At the GGA-PBEsol level, $\mathrm{Ni_{V}}$ (7-fold site) in tetragonal V$_{5}$S$_{4}$ in I4/m (1 in every 15 substituted) shows a substitution energy E$_{sub}$ of 1.30 eV.

According to HSE, tetragonal Sc$_{2}$RuCo(110) in P4/mmm (8.8 Å thick) (remark: doubtful: it includes the strain energy of another functional's geometry) has a γ$_{surf}$ of 2.23 J/m².

At the GGA-PBEsol level, monoclinic K$_{2}$OsO$_{2}$F$_{4}$ in C2/m shows an E$_{f}$ of -2.06 eV per atom.

According to HSE, tetragonal AlAsS$_{4}$ in I$\bar{4}$ has a CBM effective mass of 0.78 m_0.

At the GGA-PBEsol level, a neutral Nb-on-Cr antisite in Ba3NbCr2O9 in P-3m1 (30-atom cell, from the pure elements) shows an energy of formation of -3.26 eV.

At the GGA-PBEsol level, cubic CaPtGe(001) in P2$_{1}$3 (12.9 Å thick) shows a work function φ of 3.86 eV.

At the GGA-PBEsol level, a (101) slab of MnFe$_{2}$Al$_{3}$ (approx. thickness: 8 Å, orientation: {310} (parent cubic basis), substitution: In for outermost Al) shows an average nearest-neighbor distance of 2.488 Å, a geometric thickness (center to center of the outermost atoms) of 7.823 Å and a shortest interatomic distance between a substituted site and the remainder of the film of 2.689 Å.

At the GGA-PBEsol level, $\mathrm{Va_{F}}$[0] (site 1 of 4) in triclinic InNH$_{5}$OF$_{4}$ in P$\bar{1}$ (24 atoms/cell) shows a total magnetization of the cell of 0.958 μ_B and a largest single-site spin moment (m$_{max}$) of 0.219 μ_B.

At the GGA-PBEsol level, tetragonal InAl$_{2}$As$_{2}$Sb(100) in I$\bar{4}$m2 (8.5 Å thick) shows an electron affinity of 4.14 eV.

At the GGA-PBEsol level, monoclinic RbSnCl$_{2}$I(001) in P2$_{1}$/m (8.2 Å thick) shows an IP of 5.19 eV.

According to SCAN+rVV10, Nb2Rh in I4/mcm has a DOS within ~0.2 eV of E$_{F}$ of 0.802 states/eV per atom.

At the GGA-PBEsol level, a nanosheet of orthorhombic FeCoPI in Pmm2 (number of layers: 1) shows a DOS within ~0.2 eV of E$_{F}$ of 0.645 states/eV per atom.

At the r²SCAN level, the (110) surface of Y3Cu2Al in P4/mmm (4.9 Å film) shows an average nearest-neighbor distance of 2.784 Å, a distance between the top and bottom atomic planes of the slab of 2.804 Å and a shortest interatomic distance of 2.733 Å.

According to PBEsol+DMFT, a (11$\bar{2}$0) slab of trigonal cobalt aluminide (CoAl) in P3m1 (4.0 Å thick) has a largest long-lived d-shell local moment in the paramagnetic state of 1.160 μ_B, a largest instantaneous d-shell moment m$_{inst}$ of 1.691 μ_B and a quasiparticle mass enhancement of 3.142.

According to rVV10, $\mathrm{P_{S}}$ (site 2 of 3) in monoclinic ordered Sn$_{0.5}$Ge$_{0.5}$S$_{0.375}$Se$_{0.625}$ in Pm (1 in every 6 substituted) has a substitution energy E$_{sub}$ of 1.71 eV.

According to r²SCAN, monoclinic AgAuSb$_{2}$Te$_{2}$ in Cm has a bulk elastic modulus of 29 GPa.

According to GGA-PBEsol, $\mathrm{F_{i}}$[0] in tetragonal SrY$_{2}$F$_{8}$ in P4/mmm (33 atoms/cell) has a total magnetization of the cell of 0.928 μ_B and a largest single-site spin moment (m$_{max}$) of 0.489 μ_B.

According to r2SCAN0, $\mathrm{C_{Si}}$ in orthorhombic ordered Sn$_{0.125}$Ge$_{0.625}$Si$_{0.25}$ in Amm2 (1 in every 8 substituted) (remark: doubtful) has a computed largest E$_{g}$ near the Fermi energy of 0.857 eV and a computed HOMO-LUMO energy gap ΔE$_{HL}$ of 0.857 eV.

At the GGA-PBEsol level, the (100) surface of InTaO4 in Cmmm (16.9 Å film) shows an electron affinity of 6.24 eV.

According to r²SCAN, $\mathrm{Va_{Se}}$[0] (site 3 of 3) in monoclinic ordered ZnS$_{0.25}$Se$_{0.75}$ in Cm (32-atom host supercell, chemical potentials taken from the elemental phases) has an energy of formation of 3.88 eV.

At the HSE06+D3(BJ) level, $\mathrm{Sb_{Te}}$ (site 4 of 5) in trigonal ordered PtS$_{0.4}$Se$_{0.6}$Te in P3m1 (1 in every 15 substituted) shows a substitution energy E$_{sub}$ of -0.12 eV.

According to r²SCAN, hexagonal ordered HfSb$_{0.25}$As$_{0.25}$P$_{0.5}$(11$\bar{2}$0) in P$\bar{6}$m2 (7.4 Å thick) has a γ$_{surf}$ of 1.69 J/m².

According to SOGGA, $\mathrm{Bi_{Sn}}$ (next to 2 Ge and 2 Sn) in monoclinic ordered Sn$_{0.4}$Ge$_{0.6}$ in C2 (1 in every 12 substituted) (remark: doubtful: it includes the strain energy of another functional's geometry) has a substitution energy E$_{sub}$ of 0.78 eV.

At the GGA-PBEsol level, hexagonal La$_{3}$NiAl$_{3}$Ge$_{2}$ in P$\bar{6}$2m shows a DOS within ~0.4 eV of E$_{F}$ of 0.518 states/eV per atom.